With transition-state theory on HSE06-D3(BJ)//r2SCAN+rVV10, we obtain for tricarbonyl(trimethylenemethane)ruthenium adsorbed on a full inhibitor layer of phenol (bound by phenol → C6H5O* + H*; 1.7 per nm²) on a-Si3N4 surface bearing 4.3 NH2 groups and 4.3 NH groups per nm² (1.16 nm² cell) (remark: not checked against measurements; one patch of a glass that a learned potential made; the slab has a lower form; with estimated vibrations) an Arrhenius desorption activation energy of the intact molecule at 250 °C of 0.73 eV, a log10 of the rate constant for non-dissociative desorption in s⁻¹ at 150 °C of 8.9, a log10 of the rate constant for non-dissociative desorption in s⁻¹ at 250 °C of 10.5 and a log10 of the rate constant for non-dissociative desorption in s⁻¹ at 350 °C of 11.6.